DFT results

PBEsol gives TiPd4Au3 (I4/mmm) an electronic DOS in a window of about ±0.4 eV centered on the Fermi energy of 0.531 states/eV per atom.
HSE06 gives monoclinic ordered HfTa<sub>2.5</sub>Nb<sub>0.5</sub>C<sub>3</sub> (Cm, #8) (near configuration) an electronic DOS in a window of about ±0.4 eV centered on the Fermi energy of 0.326 states/eV per atom.
mBEEF gives a neutral In vacancy in Ag9In2Bi (P4/mmm) (24-atom cell) an electronic DOS in a window of about ±0.4 eV centered on the Fermi energy of 0.292 states/eV per atom.
HSE06 gives monoclinic VPd<sub>6</sub>CuAu (Cm, #8) an electronic DOS in a window of about ±0.4 eV centered on the Fermi energy of 0.400 states/eV per atom, a spin polarization ratio near the Fermi energy of 1.12 % and a largest on-site spin moment of 1.752 μB.
PBEsol predicts that a neutral copper antisite on the gold site (site 1 of 7) in orthorhombic Au<sub>13</sub>Cu<sub>3</sub> (Amm2, #38) (32-site supercell) has an electronic DOS in a window of about ±0.4 eV centered on the Fermi energy of 0.279 states/eV per atom.
PBEsol predicts that Li substituting for Cu (site 1 of 4) in Mg3Cu8In (Cm) (1 in 24) has an electronic DOS in a window of about ±0.4 eV centered on the Fermi energy of 0.392 states/eV per atom.
r2SCAN predicts that a neutral palladium antisite on the molybdenum site in hexagonal PdMoP<sub>2</sub> (P6<sub>3</sub>/mmc, #194) (32-site supercell) has an electronic DOS in a window of about ±0.4 eV centered on the Fermi energy of 0.369 states/eV per atom.
optB88-vdW predicts that a neutral nitrogen interstitial defect in monoclinic Ca<sub>3</sub>Ag<sub>2</sub>Al<sub>9</sub> (C2/m, #12) (28-site supercell) has an electronic DOS in a window of about ±0.4 eV centered on the Fermi energy of 0.271 states/eV per atom.